Calculated properties

| compound | symmetry | case | method | remark | result |
|---|---|---|---|---|---|
| Hf₂CSi | P6₃/mmc | neutral native Hf interstitial (Hfᵢ), 32-atom cell, μ_i = μ_i(pure element) | GGA-PBEsol | doubtful | formation energy E_f 1.77 eV |
| (11-20) La₂PdAgGe₂ surface | P-6m2 | 4.4-Å-thick slab | HISS | - | calculated E_g 0.00 eV |
| Mn₂Al₃Ga₃ | C222 | - | HSE | doubtful | E_form -0.07 eV atom⁻¹ |
| ScPd₆Sb | P4/mmm | As-on-Sb substitution (AsSb), sublattice concentration 1/4 | r²SCAN | - | cell length a 5.610 Å; length of lattice vector c 4.011 Å; average distance from the impurity site to the 12 nearest atoms 2.807 Å; lattice volume change on a per-atom basis -0.813 % |
| BaSr₅N₃H₃ | P31m | - | GGA-PBEsol | - | aggregate shear-wave velocity V_S 2.350 km s⁻¹; Debye temperature Θ_D from the average sound velocity 288.7 K |
| (001) Au₆Ag₅Cu surface | Immm | 6.1-Å-thick slab | HSE12s | - | calculated E_g 0.00 eV |
| cubic perovskite KFeF₃ | - | Ba-on-K substitution (BaK), sublattice concentration 1/8 | r²SCAN+rVV10 | - | near-E_F spin polarization -99.88 %; net μ_spin per cell 31 μB; largest on-site spin moment 3.489 μB |
| (100) PbSe₂ surface | I4/mcm | 12.8-Å-thick slab | WC | doubtful: it includes the strain energy of another functional's geometry | surface energy σ 0.41 J/m² |